Computed values

1. Mo₃S₃Se₂Te [No. 156]: GFN1-xTB (tight binding) (remark: doubtful: it relaxed to a cell whose proportions differ from the given one's by over 8%) lowest optical phonon at the zone centre (negative if imaginary) 19.61 cm⁻¹
2. strontium tungsten fluoride (SrWF₆) [No. 166]: DFT-PBEsol lowest optical phonon at the zone centre (negative if imaginary) -50.69 cm⁻¹
3. Zr₃Pt₃Ge₂Si [No. 189]: MACE-MPA-0 (machine-learned potential) lowest optical phonon at the zone centre (negative if imaginary) 48.39 cm⁻¹
4. La3Au2Sn4 [C2/m]: DFT-PBEsol lowest optical phonon at the zone centre (negative if imaginary) 34.27 cm⁻¹
5. TiZr2Cu [P4mm]: DFT-PBEsol lowest optical phonon at the zone centre (negative if imaginary) 109.1 cm⁻¹
6. C₂₀H₁₀N₄S₂ [No. 2], at 3 GPa: rVV10 lowest optical phonon at the zone centre (negative if imaginary) 32.73 cm⁻¹
7. intermetallic Hf₂TaVCr₈ [No. 115]: MACE-MPA-0 (machine-learned potential) lowest optical phonon at the zone centre (negative if imaginary) 84.51 cm⁻¹
8. TiMo₃W₂PtIr [No. 6]: PET-OMat-S (machine-learned potential) lowest optical phonon at the zone centre (negative if imaginary) 83.10 cm⁻¹
9. NbAl4 [I4/m]: optB88-vdW lowest optical phonon at the zone centre (negative if imaginary) 177.0 cm⁻¹
10. C22H18Cl2N2Pd [P-1], at 6 GPa: SevenNet-l3i5+D3(BJ) (machine-learned potential) lowest optical phonon at the zone centre (negative if imaginary) 82.72 cm⁻¹
11. HgHfN2 [P3m1]: PET-OMAD-S+D3(BJ) (machine-learned potential) lowest optical phonon at the zone centre (negative if imaginary) -74.46 cm⁻¹
12. Sc2Rh4Cu2B [I4/mmm]: MACE-MPA-0 (machine-learned potential) lowest optical phonon at the zone centre (negative if imaginary) 87.58 cm⁻¹
13. intermetallic Y₃CoAg₂ [No. 123]: MACE-MPA-0 (machine-learned potential) lowest optical phonon at the zone centre (negative if imaginary) 56.41 cm⁻¹
14. LaSc₃As₄S₄ [No. 6]: MACE-MPA-0 (machine-learned potential) lowest optical phonon at the zone centre (negative if imaginary) 63.21 cm⁻¹
15. intermetallic RuNiPd₄ [No. 38]: PET-OMat-S (machine-learned potential) lowest optical phonon at the zone centre (negative if imaginary) 60.69 cm⁻¹
16. intermetallic PdCoFe₄ [No. 123]: SevenNet-l3i5 (machine-learned potential) (remark: doubtful: it relaxed to a cell whose proportions differ from the given one's by over 8%) lowest optical phonon at the zone centre (negative if imaginary) 106.7 cm⁻¹
17. BeZnSeTe [No. 160]: PET-MAD-S 1.6 (machine-learned potential) lowest optical phonon at the zone centre (negative if imaginary) 66.01 cm⁻¹
18. Au2NiSn [P4/mmm]: GAM lowest optical phonon at the zone centre (negative if imaginary) 71.11 cm⁻¹
19. intermetallic Zr₆CuGa₂ [No. 189]: MACE-MPA-0 (machine-learned potential) lowest optical phonon at the zone centre (negative if imaginary) 84.02 cm⁻¹
20. HgZn3S3Te [R3m]: PET-OMat-S (machine-learned potential) lowest optical phonon at the zone centre (negative if imaginary) 22.26 cm⁻¹
21. hexagonal La2O3 [P-3m1], -1% uniaxial strain along [11-20]: DFT-PBEsol lowest optical phonon at the zone centre (negative if imaginary) 103.6 cm⁻¹, mean electronic relative permittivity 4.870, long-wavelength refractive index (mean over directions) 2.207 [experimental value: unstrained La2O3 (P-3m1): electronic permittivity = 4 (from refractive index squared), refractive index = 1.89 (at 2000 nm)]
22. titanium palladium silicide (TiPdSi) [No. 186]: HSEsol lowest optical phonon at the zone centre (negative if imaginary) 121.5 cm⁻¹
23. AuAlTeSe [No. 99]: SevenNet-l3i5 (machine-learned potential) lowest optical phonon at the zone centre (negative if imaginary) -79.34 cm⁻¹
24. Pt4TiSSe9 [P3m1]: rVV10 lowest optical phonon at the zone centre (negative if imaginary) 16.88 cm⁻¹
25. calcium lanthanum gallium silicide (CaLaGaSi) [No. 38]: PET-OMat-S (machine-learned potential) lowest optical phonon at the zone centre (negative if imaginary) 107.9 cm⁻¹
26. Co6In5Al [Cmmm]: DFT-PBEsol lowest optical phonon at the zone centre (negative if imaginary) 88.02 cm⁻¹
27. Pd2Cu3In2 [C2/m]: DFT-HSE06 lowest optical phonon at the zone centre (negative if imaginary) 62.44 cm⁻¹
28. intermetallic La₃Mg₄Y [No. 123]: DFT-PBEsol lowest optical phonon at the zone centre (negative if imaginary) 59.97 cm⁻¹
29. intermetallic Y₂TaNbPb₂ [No. 115]: DFT-PBEsol lowest optical phonon at the zone centre (negative if imaginary) 61.59 cm⁻¹
30. intermetallic PdSn₃Bi₃ [No. 107]: PET-MAD-S 1.6 (machine-learned potential) lowest optical phonon at the zone centre (negative if imaginary) -41.02 cm⁻¹
31. Ga₂B₃NSb₄ [No. 160]: MACE-MPA-0 (machine-learned potential) lowest optical phonon at the zone centre (negative if imaginary) -185.7 cm⁻¹
32. AuPF6 [C2/c]: SevenNet-0 (machine-learned potential) (remark: doubtful: it relaxed to a cell whose proportions differ from the given one's by over 8%) lowest optical phonon at the zone centre (negative if imaginary) 10.81 cm⁻¹